DFT results

Q: What does N12 give for Zn3Au4Y (R-3m, no. 166)?
A: The density of states within about 0.2 eV of the Fermi level is 0.392 states/eV per atom.

Q: What does r2SCAN+SOC give for the (010) surface of Zr3N2 (Immm) (9.0 Å film)?
A: The density of states within about 0.2 eV of the Fermi level is 0.362 states/eV per atom.

Q: What does LDA give for Ti4SnC2P (P-6m2)?
A: The density of states within about 0.2 eV of the Fermi level is 0.350 states/eV per atom.

Task: estimate the PBEsol result for a (100) film of WB (about 10 Å thick, with V for the outermost W).
Answer: density of states within about 0.2 eV of the Fermi level 0.606 states/eV per atom, spin polarisation near the Fermi level -12.90 % and largest spin moment on one atom 0.316 μB

Task: estimate the BEEF-vdW result for a (101)-oriented surface of Ga3VNb4 (I4/mcm, no. 140) (8.9 Å film).
Answer: density of states within about 0.2 eV of the Fermi level 0.983 states/eV per atom

Q: What does r2SCAN give for a (001)-oriented surface of NpS2 (P4/nmm, no. 129) (7.5 Å film)?
A: The density of states within about 0.2 eV of the Fermi level is 0.615 states/eV per atom, the spin polarisation near the Fermi level is 71.42 % and the largest spin moment on one atom is 3.589 μB.

Task: estimate the mTASK result for a (11-20) film of Sc2SiS (about 7 Å thick ({110} on the underlying cubic axes)).
Answer: density of states within about 0.2 eV of the Fermi level 0.308 states/eV per atom

Task: estimate the HSE12s result for TcV (Pm-3m, no. 221).
Answer: density of states within about 0.2 eV of the Fermi level 0.269 states/eV per atom and mean Fermi velocity 6.373 10⁵ m/s

Q: What does r2SCAN+D3(BJ) give for a sheet of NdTe3 (Cmcm) (1 layer) (remark: doubtful)?
A: The density of states within about 0.2 eV of the Fermi level is 0.293 states/eV per atom.

Task: estimate the PBEsol result for NiRuHfSi2 (I-4m2, no. 119).
Answer: density of states within about 0.2 eV of the Fermi level 0.454 states/eV per atom, shear modulus (Hill average) 95.17 GPa, Young's modulus (Hill average) 246.9 GPa, elastic constant C11 295.1 GPa, elastic constant C12 155.8 GPa and elastic constant C13 143.9 GPa

Task: estimate the r2SCAN result for a (110)-oriented surface of B2 AgSc (14.4 Å film).
Answer: density of states within about 0.2 eV of the Fermi level 0.908 states/eV per atom

Q: What does r2SCAN give for a (001)-oriented surface of Ni2Ir5Fe2 (C2/m, no. 12) (11.1 Å film) (remark: not the ground state)?
A: The density of states within about 0.2 eV of the Fermi level is 1.026 states/eV per atom, the spin polarisation near the Fermi level is -9.02 % and the largest spin moment on one atom is 3.364 μB.

Task: estimate the LDA result for a (001)-oriented surface of BiYBa (I4/mmm, no. 139) (9.1 Å film).
Answer: density of states within about 0.2 eV of the Fermi level 1.625 states/eV per atom

Task: estimate the rev-vdW-DF2 result for the (010) surface of TiAl5 (C2/m) (8.5 Å film).
Answer: density of states within about 0.2 eV of the Fermi level 0.527 states/eV per atom

Task: estimate the r2SCAN result for a (100)-oriented surface of AlGa3Ca (I4mm, no. 107) (10.8 Å film).
Answer: density of states within about 0.2 eV of the Fermi level 0.320 states/eV per atom

Task: estimate the LDA result for a (10-10)-oriented surface of In8Co (P-62m, no. 189) (6.7 Å film) (remark: doubtful).
Answer: density of states within about 0.2 eV of the Fermi level 0.742 states/eV per atom

Task: estimate the r2SCAN result for Ni5Pd2Fe (I4/mmm, no. 139).
Answer: density of states within about 0.2 eV of the Fermi level 0.692 states/eV per atom, spin polarisation near the Fermi level -54.60 %, shear modulus (Hill average) 88.70 GPa, Young's modulus (Hill average) 232.2 GPa, elastic constant C11 285.5 GPa and elastic constant C12 165.1 GPa

Q: What does PBEsol give for a (110)-oriented surface of Ni3RuY4 (P4/mmm, no. 123) (9.5 Å film)?
A: The density of states within about 0.2 eV of the Fermi level is 0.711 states/eV per atom.

Task: estimate the PBEsol result for a (10-11) film of Fe3Ga2 (about 8 Å thick, with Mo for the outermost Fe).
Answer: density of states within about 0.2 eV of the Fermi level 0.900 states/eV per atom, spin polarisation near the Fermi level 6.13 % and largest spin moment on one atom 1.908 μB

Task: estimate the PBEsol result for the (10-10) surface of PtAgBi2 (P-3m1) (11.5 Å film).
Answer: density of states within about 0.2 eV of the Fermi level 0.421 states/eV per atom

Task: estimate the PBEsol result for a (001) film of AlIrMo (about 11 Å thick ({10-10} on the underlying hexagonal axes), with Cu for the outermost Al).
Answer: density of states within about 0.2 eV of the Fermi level 0.867 states/eV per atom

Q: What does LDA give for HfAu5 (Cmmm)?
A: The density of states within about 0.2 eV of the Fermi level is 0.460 states/eV per atom.

Q: What does HSEsol give for a (001)-oriented surface of MgSrGe3 (Cmcm, no. 63) (6.1 Å film) (remark: doubtful)?
A: The density of states within about 0.2 eV of the Fermi level is 0.289 states/eV per atom.

Task: estimate the PBEsol result for a (100)-oriented surface of HfEuS3 (Pnma, no. 62) (14.1 Å film).
Answer: density of states within about 0.2 eV of the Fermi level 1.231 states/eV per atom, spin polarisation near the Fermi level 90.50 % and largest spin moment on one atom 6.751 μB